Computed values

At the DD-r2SCAN level, Li substituting for Hf (Li_Hf) in monoclinic hafnia in P2_1/c, No. 14 (net magnetization 1 μB (q = 0), 0 μB (q = -1)) (remark: the host also self-traps holes; from an extrapolated curve; such barriers missed their lab check, and real ones can be far lower) shows a classical capture barrier from the configuration-coordinate curves (hole capture at charge -1) of 0.05 eV.